formula & space group & system & functional & remark & result \\
\hline
bare Cu(111) & - & reaction [C4H9S]* + AlMe3 → Me* + [C4H9S]AlMe2 (AlMe3 = trimethylaluminium) at a full inhibitor layer of butanethiol (bound by BuSH → C4H9S* + ½ H2; 6.1 per nm²), 1.48 nm² cell, gas at 10 Pa & transition-state theory on r²SCAN+rVV10 & not checked against measurements; a higher saddle may lie on the way; from a constrained structure, not a true saddle; with estimated vibrations & Arrhenius activation energy referenced to the adsorbed state at 250 °C 2.61 eV; lg(A/s⁻¹) for the forward reaction of the adsorbed reactant, T = 250 °C 11.4; log10[k(250 °C)/s⁻¹] for the adsorbed precursor state reacting -13.8; log10 of the reaction probability per impingement at T = 250 °C -27.8 \\
Cu$_2$O(100) with 5.6 bridging OH per 100 Å² (model for the native oxide on copper) & - & reaction C6H6N* + H* → aniline at a full inhibitor layer of aniline (bound by aniline + OH* → C6H6N* + H2O; 4.2 per nm²), 1.43 nm² cell & transition-state theory on optB88-vdW//r²SCAN+rVV10 & r2SCAN+rVV10 missed its lab check on layers' densities and losses; a higher saddle may lie on the way & Arrhenius activation energy for the forward reaction (250 °C) 1.29 eV; log10 of the forward rate constant in s⁻¹ at 250 °C 0.6 \\
Ge substitutional at the Mo site of freestanding single-layer 2H-MoTe$_2$ & - & - & r²SCAN+rVV10 & a lower bound, as the guest's own compounds aren't counted; not checked against measurements & formation energy of the neutral defect under Mo-rich conditions, with μ_Ge referenced to diamond-structure Ge 3.19 eV; formation energy of the neutral defect under Te-rich conditions, with μ_Ge referenced to diamond-structure Ge 2.53 eV \\
neutral Cu atom interacting with a neutral Tc atom in vacuum & - & lowest electronic state found, relative to the separate atoms & scalar-relativistic MP2 & not checked against measurements & pair potential V(r) at r = 0.7 Å 563.6 eV; pair potential V(r) at r = 0.8 Å 323.6 eV; pair potential V(r) at r = 1.3 Å 28.71 eV; pair potential V(r) at r = 1.4 Å 17.95 eV; pair potential V(r) at r = 1.6 Å 6.994 eV; pair potential V(r) at r = 1.8 Å 1.788 eV \\
the second transition state in the aqueous oxidation of the Ge-Ge bond of GeH2(OH)-GeH3 (a cluster model of germanium) by peracetic acid & - & 3 further explicit waters, etchant at 1 mol/L, multistep oxidation; at this point: Ge-O forms, Ge-Ge breaks, O-O breaks and 4 H transfers & ωB97M-V/SMD//B3LYP-D4 & probably too high, as this functional overestimates saddles with a long O-O bond & Wiberg bond order between the central Ge and the leaving Ge 0.65; partial charge on the central Ge from IAO population analysis 0.80 e; leaving-germanium IAO charge 0.36 e \\
gaseous Ru(allyl)Cl(CO)⁺ & - & doublet, cation of: (allyl)(carbonyl)chlororuthenium & ωB97X-D3(BJ) & - & shortest central atom–ligand distance d(Ru–C) 1.850 Å; maximum Ru–C distance (central atom to ligand) 2.225 Å; r(Ru-Cl) 2.191 Å; C–Ru–Cl angle 92 °; C-Ru-allyl angle 98 degrees; Cl-Ru-allyl angle 153 degrees \\
gas-phase dissociative electron attachment e⁻ + Al(allyl) → Al⁻ + allyl & - & - & B2GP-PLYP-D3(BJ)//ωB97X-D3(BJ) & not checked against measurements & thermodynamic threshold (T = 0 K) 2.33 eV \\
t-ZrO$_2$ & - & interstitial Ru & DFT (r2SCAN) & this charge state isn't settled & Q$_{Bader}$(Ru), q = +6 2.00 e; Q$_{Bader}$(Ru), q = +4 1.55 e; Q$_{Bader}$(Ru), q = +3 1.39 e; Q$_{Bader}$(Ru), q = +2 1.08 e; Q$_{Bader}$(Ru), q = 0 0.44 e \\
orthorhombic LuSi & No. 63 & interstitial C & LAK + defect scattering theory & not checked against measurements & average residual resistivity per at.% over crystal directions, dilute limit 40.2 μΩ cm per at.% \\
an O vacancy with added 2 H near the interface of amorphous HfO2 on amorphous InGaZn4O7 & - & 5.4 Å into the amorphous HfO2 from interface 1 & DFT (r2SCAN) & one site in one model; the passivant doesn't stay bonded at the defect; the defect moves or rebonds away from this site; this method missed its lab check & oxygen-hydrogen bond length, charge state +4 1.001 Å; harmonic O-H bond-stretching frequency, q = +4 2988 cm⁻¹; harmonic ν(O-D) at q = +4 2175 cm⁻¹ \\
reaction CoCp(CO)* → Co(CO)* + (Cp)* on Al/Co-terminated CoAl(110) & - & - & r²SCAN+rVV10//rev-vdW-DF2 & the same calculation in rev-vdW-DF2 missed its lab check; the energy of spin polarization is rev-vdW-DF2's; may be too high, as its change with spin is borrowed; DFT didn't follow the whole path; the slab's lower magnetic state isn't used & intrinsic activation energy of the surface step, from the adsorbed reactant 1.44 eV \\
gas-phase dissociation SiMe2(nPr)⁺ → SiMe(nPr) + CH3⁺ & - & - & ωB97M-V//ωB97X-D3(BJ) & not checked against measurements & ΔE of dissociation at 0 K 6.46 eV \\
breakdown of the acetylacetonate complex Al(N(CH$_3$)$_2$)2(acac) into Al(N(CH$_3$)$_2$)(acac) and N(CH$_3$)$_2$ (all adsorbed) on the aluminum/rhodium-terminated (110) face of RhAl & - & acac: acetylacetonate & harmonic transition-state theory on rev-vdW-DF2 & this method missed its lab check on barriers & log10 of the forward rate coefficient in s⁻¹ at 200 °C 10.3; log10 of the forward rate coefficient in s⁻¹ at 300 °C 11.1; log10 of the forward rate coefficient in s⁻¹ at 400 °C 11.6; 300 °C reverse rate constant per site at unit coverages, log10(k/s⁻¹) 5.7; common logarithm of the reaction probability per molecule striking the surface from the gas at 300 °C 0.0 \\
hexafluorobutadiene adsorbed on bare cubic TaN(100), distorted & - & coverage 0.65 per nm², intact & r²SCAN+rVV10 & this method missed its lab check; the thin slab distorts; the surface is metastable, as it has a lower form; at best metastable, as a reacted form is lower in r2SCAN+rVV10 & energy of adsorption, negative when adsorption is favorable -3.45 eV \\
the aqueous cleavage of the Si-Ge bond of SiH(GeH3)(OH)-GeH3 (a cluster model of SiGe) by HF & - & 3 further explicit waters, etchant at 1 mol/L, associative path & LC-ωPBE-D3(BJ)/SMD//B3LYP-D4 & this method missed its lab check; the change with temperature is unreliable; ωB97M-V's barriers for Ge and SiGe are far above those from measured etch rates & lg(k/s⁻¹) per bond from Eyring theory at 80 °C and c(etchant) = 1 mol/L -1.3 \\
InGaZnO$_4$ (amorphous, low density, 5.24 g/cm³) & - & O atom (bonded to 2 In and 2 Zn; 3.76 Å from the defect) at interstitial H (charge +1; as a hydroxyl; nearest metals Zn at 2.5 Å, Zn at 2.6 Å, Zn at 2.6 Å, In at 2.7 Å and In at 3.2 Å) & LAK on r²SCAN geometries & such values missed their lab check; a learned potential made the glass; includes a lasting rearrangement of the glass & ¹⁷O QCC (C_Q) 2.43 MHz \\
the gas-phase reaction SiH3I → SiHI + H2 & - & - & ωB97M-V//PBE0-D3(BJ) & this method missed its lab check on main-group barriers & activation enthalpy ΔH‡ at 298 K, one step 245.8 kJ mol⁻¹ \\
coincidence interface of Mo(110) with Ti(0001) & - & matched at 15:14 surface cells, rotated by 0.4°, Ti strained by 1.4% and -0.6% & DFT (r2SCAN) & this method missed its lab check; an idealized interface; the partner has distorted & work of adhesion of the interface 4.78 J/m2 \\
bare Ta(110) & - & surface Ta atom (bonded to 10 Ta, and to Cl and Al of the adsorbate; 0.1 Å above the adsorbate-free surface's top heavy atom) beside reacted AlCl3 (split into Al (on Ta) and 3 × Cl (on Ta)), coverage 0.81 per nm² & r²SCAN ΔSCF on r²SCAN+rVV10 geometries & its lab check passed, but had no case like this; other products may be lower & Ta 4f7/2 binding energy (referenced to the Fermi level, calibrated to one measured line) 22.15 eV; E$_B$(Ta 4f7/2) − E$_B$(substrate Ta 4f7/2) 0.58 eV; Ta 4f7/2 CLS in the initial-state approximation, relative to the substrate peak 0.66 eV; final-state relaxation term in BE(Ta 4f7/2) − BE(substrate Ta 4f7/2) -0.08 eV \\
breaking of the Si-O bond in a cluster model of SiO$_2$, Si(OH)F$_2$-OSiH$_3$, on reaction with H$_3$PO$_4$ in the aqueous phase & - & 3 further explicit waters, etchant at 1 mol/L, associative path & DLPNO-CCSD(T)/CBS//B3LYP-D4 plus ωB97M-V/SMD solvation & this method missed its lab check & G(reactant complex) − G(separated reactants) at 25 °C 15.6 kJ mol⁻¹; ΔG of TS1 for Si-O bond formation at 25 °C with respect to the separate reactants 44.6 kJ mol⁻¹; relative free energy ΔG of the adduct IM1 at 25 °C (separated reactants taken as zero) 40.6 kJ mol⁻¹; second-intermediate free energy referenced to the free reactants (adduct, 25 °C) 58.3 kJ mol⁻¹; relative Gibbs energy of TS3 (Si-O scission, 25 °C, separated reactants = 0) 58.6 kJ mol⁻¹; G(product complex) − G(separated reactants) at 25 °C 54.9 kJ mol⁻¹ \\
4H-SiC & - & interstitial Ti, net spin 0 μB at charge +4 and 1 μB at charge +3 & DFT (r2SCAN) & an unsure charge correction; one charge would lose its carrier to a band & configuration-coordinate difference ΔQ between the q = +4 and q = +3 equilibrium geometries 1.08 amu^½ Å; largest shift in atomic position between the relaxed +4 and +3 charge states 0.11 Å \\
amorphous silicon oxycarbide with 9% C and no H (modelled as Si42C10O64) & - & reaction Si-O + HCl → Si-Cl + H-O of one molecule with one Si-O bond, at one 1.65 Å bond picked for a low transition state, with the attacked Si bonded to 3 O and 1 C, and the leaving O to 2 Si at an angle of 92° to the bond & PBE0-D3(BJ) on r²SCAN+rVV10 geometries & the glass is a bond-switching model & calculated band gap at Γ of the host cell before the molecule is added 6.71 eV; calculated cell bandgap at the Γ point with the molecule adjacent, prior to reaction 6.78 eV; calculated HOMO–LUMO gap of the product cell at Γ 6.76 eV \\
aqueous Sn(OH)$_3$-OSn(OH)$_3$ + Cl⁻ reaction (Sn–O cleavage, SnO$_2$ cluster model) & - & 3 further explicit waters, etchant at 1 mol/L, a path on which the metal first binds the new group & r²SCAN-D4/SMD//B3LYP-D4 & this method missed its lab check; includes the metal's uptake of water; the metal may hold too few waters; forms with a further bridge, which can be much lower, were left out & G(reactant complex) − G(separated reactants) at 25 °C -93.7 kJ mol⁻¹; ΔG of TS1 for Sn-Cl bond formation at 25 °C with respect to the separate reactants -71.9 kJ mol⁻¹; relative free energy of the pre-cleavage intermediate carrying a new non-aqua ligand on the metal (25 °C, sum of isolated reactants set to zero) -125.3 kJ mol⁻¹; Gibbs free energy of TS2 (Sn–O bond cleavage) relative to the separated reactants at 25 °C -79.0 kJ mol⁻¹; G(product complex) − G(separated reactants) at 25 °C -85.1 kJ mol⁻¹ \\
TaCl$_4$Br → TaCl$_4$ + Br (gas phase) & - & - & r²SCAN-D4//ωB97X-D3(BJ) & not checked against measurements & ΔE$_{diss}$(0 K) 3.11 eV \\